DFT results

monoclinic HfO$_{2}$ (P2$_{1}$/c), N$_\text{i}$-Zr$_\text{Hf}$ associate, charge +1, atom: O with 1 N at 1.46 Å, 2 Hf at 2.13 to 2.36 Å and 1 Zr at 2.23 Å, 1.5 Å from the defect | r²SCAN | ground-state q$_{Bader}$(O): -0.93 e | Bader charge difference Δq of O (defective minus pristine crystal): 0.36 e